Simulation summary

clean W(110) surface, reaction Mo(C6H6)2 → C12H11Mo* + H* (by C-H scission) at a full inhibitor layer of acetylacetone (enol) (bound by Hacac → C5H7O2* + ½ H2; 2.7 per nm²), 1.48 nm² cell, gas at 10 Pa by transition-state theory on rev-vdW-DF2//r²SCAN+rVV10 (remark: not checked against measurements; a structure isn't fully relaxed; an unconfirmed saddle; assumes that the H is carried off; the top may be a constrained point on the way into the layer; with estimated vibrations) -> log10 of the net rate per site in s⁻¹, ignoring competing reactions (150 °C) -29.3, log10 of the net rate per site in s⁻¹, ignoring competing reactions (250 °C) -23.9, log10 of the net rate per site in s⁻¹, ignoring competing reactions (350 °C) -20.1
bare Cu(111), tricarbonyl(1,3-cyclohexadiene)ruthenium adsorbed on a full inhibitor layer of butanethiol (bound by BuSH → C4H9S* + ½ H2; 6.1 per nm²), 1.48 nm² cell by r²SCAN+rVV10 (remark: not checked against measurements) -> molecular adsorption energy (negative if bound) -0.37 eV